Calculated properties

r2SCAN+U gives manganese(III) arsenate (MnAsO4) (#9) a site moments (Mn) of 3.38 μB.

r2SCAN+U+rVV10 gives C6H18Mn2O16 (#2) a site moments (Mn) of 4.26 μB.

r2SCAN gives CrV3S6 (P6322) a site moments (Cr) of 2.77 μB.

r2SCAN+rVV10 predicts that CsPb2NpCl8 (#2) has a site moments (Np) of 3.67 μB.

r2SCAN gives NaNpO3 (Cc) a site moments (Np) of 1.75 μB.

r2SCAN predicts that Mn2Cu4InSn (#166) has a site moments (Mn) of 3.96 μB and a site moments (In) of -0.04 μB.

r2SCAN gives Co2SbTe (P-6m2) a site moments (Co) of 1.50 μB and a site moments (Sb) of -0.11 μB.

r2SCAN gives NiRhPt2 (#123) a site moments (Ni) of 1.03 μB, a site moments (Rh) of 0.97 μB and a site moments (Pt) of 0.45 μB.

r2SCAN predicts that Fr2TlGdF6 (#225) has a site moments (Gd) of 6.83 μB.

r2SCAN predicts that Am4S7 (#111) has a site moments (Am) of 5.95 μB.

r2SCAN+U gives Li3Fe3CrO8 (#12) a site moments (Cr) of -1.75 μB.

r2SCAN+rVV10 gives UTe4Cl6 (#12) a site moments (U) of 1.73 μB.